Simulation summary

When TaVNb2W2C6 (Amm2) is calculated with r2SCAN+rVV10 (remark: doubtful: the cell and its end members may not have kept one structure), the mixing energy relative to TaNbWC3 and VNbWC3 in the I4mm structure is 6.535 meV atom⁻¹.